First-principles data

C2HI5 (space group Pnma), at 1.5 GPa; PBE0-1/3+SOC; calculated smallest direct gap: 3.326 eV
C7H6ClNO2 (space group P-1); DD-r2SCANH; calculated smallest direct gap: 6.466 eV
HfZrTiO6 (space group I4mm); hybrid DFT (HSE06); calculated smallest direct gap: 3.059 eV
ordered Al2Si1.5Ge0.5O7 (space group R-3m), at the lattice parameters of Sc4Si3GeO14; evGW@r2SCAN; calculated smallest direct gap: 5.551 eV; median energy of the optical transitions: 13.90 eV
LiBSe2 (space group I-42d), -1.5% [001] uniaxial strain, lateral dimensions fixed; DD-r2SCANH; calculated smallest direct gap: 3.198 eV; median energy of the optical transitions: 7.358 eV
Mg2HfGeO6 (space group R3), uniaxial [0001] strain of +3.6%; SCAN; calculated smallest direct gap: 4.603 eV
Na2Bi2O2SSe (space group P4mm); revM11; calculated smallest direct gap: 6.826 eV
C5H4N2O3S2 (space group P-1), at 1 GPa; rVV10 (remark: doubtful: the cell may not be fully relaxed); calculated smallest direct gap: 2.216 eV
SiSn (space group I-4), +1.6% biaxial strain in the (001) plane, other dimensions held; GW (G0W0 from HSE06); calculated smallest direct gap: 1.304 eV
Hg2SiSe4 (space group I-42m); hybrid DFT (HSE06); calculated smallest direct gap: 1.713 eV; shear modulus (Hill average): 14.91 GPa; Young's modulus (Hill average): 38.48 GPa; elastic constant C11: 43.28 GPa; elastic constant C12: 18.66 GPa; elastic constant C13: 27.00 GPa
LiSeAsS (space group Cm); hybrid DFT (HSE06); calculated smallest direct gap: 1.000 eV
Cs2SnF2Br4 (space group C2/m); vdW-DF-cx; calculated smallest direct gap: 1.842 eV